formula	space group	case	theory	remark	result
interstitial H defect in the near-interface region of an Al2O3/4H-SiC(0001) stack	-	5.1 Å into 4H-SiC from interface 2, C face (000-1) of 4H-SiC against Al2O3, bonded to 1 C + 1 Si at charge +1 and to 3 Si at charge -1	HSE06	one site in one model; this method missed its lab check; includes rebonding	mass-weighted displacement ΔQ between the charge states (+1/-1) 2.5 amu^½ Å
near-interface H interstitial in Si3N4/Si(111)	-	depth of 1.3 Å in amorphous Si3N4 from interface 2, 1 N neighbor(s) in charge state +1, 1 N neighbor(s) in charge state -1	HSE06	one site in one model; its rebonding leaves an atom further out short of a bond; the H stays a proton, with its electrons on the stack's own atoms; not converged with the cell's size; this method missed its lab check	mass-weighted displacement ΔQ between the charge states (0/-1) 2.2 amu^½ Å
diamond cubic elemental silicon	No. 227	interstitial C next to substitutional B (C_i–B_Si), spin magnetic moments of 0 and 1 μB in charge states +1 and 0, respectively	HISS	-	mass-weighted displacement ΔQ between the charge states (+1/0) 5.81 amu^½ Å; largest displacement of an atom between the charge states (+1/0) 0.71 Å
monoclinic hafnium(IV) oxide	-	substitutional Ti impurity at the Hf site next to a substitutional F impurity at the O site (TiHf–FO), 3-coordinate O site, mean O–Hf bond length 2.08 Å, spin-only moments 0 μB (charge +1) and 1 μB (charge 0), charge 0 in a higher-lying local minimum	DD-r2SCAN	-	mass-weighted displacement ΔQ between the charge states (+1/0) 1.81 amu^½ Å; largest displacement of an atom between the charge states (+1/0) 0.14 Å
wurtzite BeO	P63mc	vacancy of O, net spin 0 μB at charge -2 and 1 μB at charge -3	r2SCAN	one charge is never the lowest (negative U)	mass-weighted displacement ΔQ between the charge states (-2/-3) 2.57 amu^½ Å; largest displacement of an atom between the charge states (-2/-3) 0.63 Å
O vacancy close to the SiO2/Si0.75Ge0.25(001) interface, with unstrained Si0.75Ge0.25	-	2-coordinated site (all Si) in amorphous SiO2, 3.1 Å away from interface 1	HSE06	one site in one model; one charge is only metastable; not converged with the cell's size; this method missed its lab check; includes rebonding	mass-weighted displacement ΔQ between the charge states (+2/0) 14.7 amu^½ Å
4H-SiC	P63mc	vacancy of Si next to interstitial F, on the hexagonal site of Si, net spin 1 μB at charge 0 and 2 μB at charge -1	HSE06	the spin is unsure; may be a broken-symmetry spin state	mass-weighted displacement ΔQ between the charge states (0/-1) 1.09 amu^½ Å; largest displacement of an atom between the charge states (0/-1) 0.18 Å
monoclinic zirconium(IV) oxide	No. 14	substitutional N impurity at the O site (NO), 4-coordinate O site, mean O–Zr bond length 2.21 Å, spin-only moments 1 μB (charge 0) and 0 μB (charge -1), charge 0 in a higher-lying local minimum	DD-r2SCAN	one charge is never the lowest (negative U)	mass-weighted displacement ΔQ between the charge states (0/-1) 2.40 amu^½ Å; largest displacement of an atom between the charge states (0/-1) 0.17 Å
near-interface Si vacancy, HfO2/SiO2 on (001) Si0.75Ge0.25 strained to the Si lattice	-	Si0.75Ge0.25 side of interface 4, 1.6 Å in, lower Si0.75Ge0.25 (001) face against SiO2, 4 Si first neighbours	HSE06	one site in one model; one charge is only metastable; the defect moves or rebonds away from this site; includes a wider rearrangement of the stack; not converged with the cell's size; this method missed its lab check; includes rebonding	mass-weighted displacement ΔQ between the charge states (+2/0) 13.9 amu^½ Å
ordered Hf0.5Zr0.5O2	No. 7	Zr vacancy next to an O vacancy (VZr–VO), O site, 1 Hf + 2 Zr neighbours at a mean 2.11 Å, net moment 0 μB at charge 0 and 1 μB at charge -1	HSE06	one charge is never the lowest (negative U)	mass-weighted displacement ΔQ between the charge states (0/-1) 3.71 amu^½ Å; largest displacement of an atom between the charge states (0/-1) 0.51 Å
monoclinic gallium sesquioxide	-	Ga vacancy next to a substitutional Mg impurity at the Ga site (VGa–MgGa), Ga sites: CN = 4 to O, d_avg = 1.84 Å, and CN = 6 to O, d_avg = 2.00 Å, M = 2 μB (q = -2), 1 μB (q = -3), metastable at q = -3	HISS	the pair isn't bound at some charges; its two charges lie on unlike sites	mass-weighted displacement ΔQ between the charge states (-2/-3) 2.49 amu^½ Å; largest displacement of an atom between the charge states (-2/-3) 0.18 Å
single O vacancy near where Al2O3 meets the In-terminated (001) face of InP	-	0.1 Å into the amorphous Al2O3 from interface 1, the upper cation-terminated (001) face of InP against Al2O3, at a site bonded to 1 Al + 2 In	HSE06	one site in one model; includes a wider rearrangement of the stack; not converged with the cell's size; a lower structure may be missing; this method missed its lab check; includes rebonding	mass-weighted displacement ΔQ between the charge states (+2/0) 17.1 amu^½ Å
wurtzite zinc monoxide	No. 186	substitutional P impurity at the O site (PO), spin magnetic moments of 0 and 1 μB in charge states +7 and +6, respectively	HSE06	it has rearranged away from the named sites; the same atoms are lower as another defect; an unsure charge correction	mass-weighted displacement ΔQ between the charge states (+7/+6) 9.52 amu^½ Å; largest displacement of an atom between the charge states (+7/+6) 0.76 Å
rutile tin(IV) oxide	No. 136	substitutional Os impurity at the Sn site (OsSn), spin magnetic moments of 3 and 2 μB in charge states +1 and 0, respectively	r2SCAN	-	mass-weighted displacement ΔQ between the charge states (+1/0) 1.41 amu^½ Å; largest displacement of an atom between the charge states (+1/0) 0.06 Å
A-type lanthanum sesquioxide	-	substitutional Ge impurity at the La site (GeLa), spin magnetic moments of 0 and 1 μB in charge states +1 and 0, respectively	DD-r2SCAN	one charge is never the lowest (negative U)	mass-weighted displacement ΔQ between the charge states (+1/0) 3.87 amu^½ Å; largest displacement of an atom between the charge states (+1/0) 0.25 Å
cubic boron nitride	-	substitutional Si impurity at the B site (SiB), spin magnetic moments of 0 and 1 μB in charge states +1 and 0, respectively	DD-r2SCAN	one charge is never the lowest (negative U)	mass-weighted displacement ΔQ between the charge states (+1/0) 0.95 amu^½ Å; largest displacement of an atom between the charge states (+1/0) 0.13 Å
α-quartz SiO2	P3221	P on Si's site next to P on Si's site, net spin 1 μB at charge -1 and 0 μB at charge -2, in a metastable form at charge -1	DD-r2SCAN	one charge is never the lowest (negative U)	mass-weighted displacement ΔQ between the charge states (-1/-2) 8.94 amu^½ Å; largest displacement of an atom between the charge states (-1/-2) 0.94 Å
interstitial oxygen near the interface between amorphous HfO2 and the underlying amorphous Al2O3	-	in amorphous Al2O3, 5.5 Å away from interface 1, relaxed coordination 1 × Al + 1 × O in charge state +1 and 3 × Al in charge state -2	HSE06	one site in one model; not converged with the cell's size; this method missed its lab check; includes rebonding	mass-weighted displacement ΔQ between the charge states (0/-2) 15.9 amu^½ Å
sinoite (disilicon dinitride oxide)	-	substitutional F impurity at the O site (FO), spin magnetic moments of 0 and 1 μB in charge states +1 and 0, respectively	DD-r2SCAN	one charge is never the lowest (negative U)	mass-weighted displacement ΔQ between the charge states (+1/0) 5.59 amu^½ Å; largest displacement of an atom between the charge states (+1/0) 0.97 Å
InGaZnO4	P2/m	Al on Zn's site next to a vacancy of Zn, with its cations ordered, net spin 1 μB at charge +2 and 0 μB at charge +1	DD-r2SCAN	one charge is never the lowest (negative U)	mass-weighted displacement ΔQ between the charge states (+2/+1) 3.14 amu^½ Å; largest displacement of an atom between the charge states (+2/+1) 0.28 Å
diamond-cubic germanium	No. 227	vacancy next to substitutional P (VGe–PGe), spin magnetic moments of 0 and 1 μB in charge states -1 and -2, respectively	HISS	the spin is unsure	mass-weighted displacement ΔQ between the charge states (-1/-2) 2.99 amu^½ Å; largest displacement of an atom between the charge states (-1/-2) 0.14 Å
rhombohedral lanthanum aluminium oxide	-	Al vacancy (VAl), spin magnetic moments of 1 and 0 μB in charge states -2 and -3, respectively	HISS	one charge is never the lowest (negative U)	mass-weighted displacement ΔQ between the charge states (-2/-3) 3.69 amu^½ Å; largest displacement of an atom between the charge states (-2/-3) 0.20 Å
beta-trisilicon tetranitride	No. 176	substitutional P impurity at the Si site next to a substitutional Ge impurity at the Si site (PSi–GeSi), total spin moment of 1 μB in the 0 charge state and 0 μB in the -1 charge state, with a metastable structure in the -1 charge state	r2SCAN	one charge is never the lowest (negative U)	mass-weighted displacement ΔQ between the charge states (0/-1) 3.21 amu^½ Å; largest displacement of an atom between the charge states (0/-1) 0.56 Å
wurtzite gallium mononitride	-	interstitial F next to a Ga vacancy (F_i–V_Ga), spin magnetic moments of 1 and 2 μB in charge states +1 and 0, respectively	r2SCAN	the spin is unsure; may be a broken-symmetry spin state; the same atoms are lower as another defect	mass-weighted displacement ΔQ between the charge states (+1/0) 1.28 amu^½ Å; largest displacement of an atom between the charge states (+1/0) 0.08 Å